Simulation summary

## monoclinic AlNbO4 (C2/m, #12), start: r²SCAN
GW (G0W0@r2SCAN) results
calculated band gap: 6.00 eV

## Al4Bi3As (P-43m, #215)
r2SCAN+rVV10 results
volume: 29.3 Å³ per atom

## Tl2CeCu2S4 (C2/m, #12)
HSE06 results
calculated band gap: 1.50 eV

## CaPdIn4 (Cmcm, #63), (010) facet
r²SCAN results
surface energy: 0.81 J/m²

## BaPt5Ge2 (Immm, #71)
r²SCAN results
net moment: 0.00 μB per atom

## lanarkite-type Pb2O(SeO4)
r²SCAN results
bulk modulus: 43 GPa

## BaLa2PdO5 (P4/mbm, #127)
HSE06 results
calculated band gap: 4.30 eV

## K2PbIn2O6 (Cmcm, #63)
r²SCAN results
net moment: 0.00 μB per atom

## Cu2MgGeSe4 (I-42m, #121)
an independent-particle absorption spectrum (r2SCAN+rVV10, shifted to HSE06's gap) results
calculated height of the onset of absorption above the band gap: 0.03 eV
birefringence at 589 nm: 0.235
refractive index at 589 nm: 3.32

## Mg3TeO6 (R-3, #148)
r2SCAN+rVV10 results
volume: 10.9 Å³ per atom

## MgGeAs2 (I-42d), temperature: 300, mass of: Mg, mass: 112.4
Boltzmann equation in r2SCAN+rVV10, with Mg's mass set to 112.4 results
mean lattice thermal conductivity at 300 K by the Boltzmann equation in r2SCAN, with one element's mass changed: 9.93 W/(m K)
lattice thermal conductivity in its best direction at 300 K by the Boltzmann equation in r2SCAN, with one element's mass changed: 10.10 W/(m K)
lattice thermal conductivity in its worst direction at 300 K by the Boltzmann equation in r2SCAN, with one element's mass changed: 9.85 W/(m K)
ratio of the best direction's lattice thermal conductivity to the worst's at 300 K by the Boltzmann equation in r2SCAN, with one element's mass changed: 1.03
mean lattice thermal conductivity with one isotope of each element at 300 K by the Boltzmann equation in r2SCAN, with one element's mass changed: 10.30 W/(m K)
mean width of the phonons, as a share of their frequency, at 300 K by the Boltzmann equation in r2SCAN, with one element's mass changed: 0.85 %

## CeGa2 (P6/mmm, #191), (20-21) facet
r²SCAN results
surface energy: 1.33 J/m²